First-principles data

Compound & Space group & Case & Functional & Result \\
\hline
CaSn$_{2}$ZnO$_{4}$ & P4mm & - & r2SCAN+rVV10 & cell volume per atom 14.8 Å^3/atom \\
rock-salt ScN & Fm$\bar{3}$m & under biaxial strain of +2% in the (001) plane & AM05 & lowest Γ-point phonon frequency excluding acoustic modes (imaginary reported as negative) 233.0 cm⁻¹ \\
GaBP2 & P3m1 & - & WC & E$_{form}$ -0.12 eV atom⁻¹ \\
K3TaNb2O9 & Cmmm & +1.6% biaxial strain in the (001) plane & DFT (PBEsol) & longest Nb bond length in the first coordination shell 2.027 Å; out-of-plane strain normal to (001) -0.549 % \\